Simulation summary

[CCSD(T)//PBE0-D3(BJ)] the gas-phase reaction [In(OtBu)]2 → 2 In(OtBu) (remark: not checked against measurements): dissociation enthalpy at 298 K = 151.7 kJ/mol
[DFT (PBEsol)] P at the Σ3 (112)[1-10] CTB in BCC Mo, boundary loaded with 1.37 solute atoms per nm² (remark: the same calculation in r2SCAN missed its lab check): segregation energy from its most stable site in bulk Mo (negative if bound) (most stable site) = -0.39 eV
[HSE06 on r2SCAN geometries] amorphous In-Ga-Zn-O (In:Ga:Zn = 1:3:6), Ga atom (bonded to 4 O; 2.88 Å from the defect) at interstitial H (charge +1; as a hydroxyl; nearest metals Zn at 2.4 Å, Zn at 2.5 Å, Zn at 2.7 Å, Ga at 2.9 Å and In at 2.9 Å) (remark: such values missed their lab check; a learned potential made the glass; the sign means little, as η is near 1): quadrupole coupling C_Q of ⁷¹Ga = -17.5 MHz
[HSE06 on r2SCAN geometries] melt-quenched amorphous InGaZnO4 (quench rate 3 K/ps), Ga atom (neighbours O at 1.79, 1.84 and 1.86 Å; nearest metal Ga at 3.03 Å; 2.0 Å from the defect) at an O vacancy (charge +1; the missing O was bonded to 1 In and 2 Ga; nearest metals Ga at 1.8 Å, Ga at 2.0 Å, In at 2.5 Å, In at 3.2 Å and Ga at 3.7 Å) (remark: a learned potential made the glass; this form is never the stable one in HSE06): net s spin on the atom (in its PAW sphere) = 0.028 electrons, net p spin on the atom (in its PAW sphere) = 0.058 electrons, net d spin on the atom (in its PAW sphere) = 0.011 electrons
[PBEsol ΔSCF on r2SCAN geometries] beta-Si3N4, Ti_Si center, charge 0, atom: N with 3 Si at 1.75 Å, 3.0 Å from the defect (remark: such values missed their lab check): core-level N 1s binding-energy shift (relative to the same site in the perfect crystal) = 0.15 eV, core-level N 1s binding-energy shift (relative to the mean over N's sites in the perfect crystal) = 0.24 eV
[r2SCAN on PBEsol geometries] W (space group #229), germanium replacing tungsten at the pure screw (1/2)⟨111⟩ dislocation, 1/2⟨111⟩ dislocation, line along ⟨111⟩, one defect every 8.2 Å along the dislocation (remark: this method missed its lab check): binding energy to the dislocation (positive if they attract) = 0.98 eV
[scalar-relativistic PBE0] two-atom system of uncharged N and Cl in free space, lowest-energy electronic solution found, classical scattering integral over the repulsive part of the pair potential, energy as ECM (remark: not checked against measurements): momentum-transfer cross section (at 100 eV) = 2.01 Å², momentum-transfer cross section (at 300 eV) = 1.14 Å², momentum-transfer cross section (at 1000 eV) = 0.464 Å², momentum-transfer cross section (at 3000 eV) = 0.182 Å²
[RPBE-D3//r2SCAN+rVV10] atomic O adsorbed on α-quartz SiO2(10-10) with 7.6 vicinal silanols per nm², 0.76 adsorbates per nm² (remark: the same calculation in r2SCAN+rVV10 missed its lab check; at best metastable, as a reacted form is lower in r2SCAN+rVV10; a bond of the surface opens): adsorption energy (negative if bound) = -1.09 eV, adsorption energy (against half a free O2 molecule) = 1.81 eV